Simulation summary

Na₃CuO₂ (Ibam, orthorhombic) by r2SCAN → net magnetic moment μ 0.00 Bohr magnetons per atom
Mg₃HfTa₆O₂₀(100) surface (Cmmm, orthorhombic) by r2SCAN → molecular H₂ adsorption energy (DFT, r2SCAN) -0.23 eV
Ru₃GaGe₂ (Cmmm, orthorhombic) by r2SCAN → compression modulus 232 GPa
Zr₂Ge₂SbTe (Pmma, orthorhombic) by r2SCAN → shear modulus μ 57 GPa, elastic modulus (E) 143 GPa
GdCu18In9Ga8O36 (P-3m1) by r2SCAN → average volume per atom 12.5 Å³ per atom
Sr₁₂GeAs₃N₄ (P2₁/m, monoclinic) by r2SCAN → net magnetic moment μ 0.00 Bohr magnetons per atom
Hf₂Ge₈TaMoF₃₂ (P-1, triclinic) by r2SCAN+rVV10 → average volume per atom 14.5 Å³ per atom
Sr12Ta7IO32 (P1) by HSE06 → E_f -2.89 eV/atom
Ni₂AsTe (P-6m2, hexagonal) by r2SCAN → average volume per atom 16.2 Å³ per atom
Sc₂TiTa₂N₅(01-18) surface (R-3m, rhombohedral) by r2SCAN → work function 3.15 eV
Hf3Nb2Sb3 (C2/m) by r2SCAN → shear modulus μ 60 GPa, elastic modulus (E) 157 GPa
InGaTeO₆ (P321, trigonal) by r2SCAN → compression modulus 191 GPa